DFT results

* PbI2, isolated sheet, biaxial strain ε_∥ = -1%: GGA-PBEsol E_vac − E_CBM 3.8 eV
* ordered Ge0.5Sn0.5SSe, isolated sheet: GGA-PBE E_vac − E_CBM 5.6 eV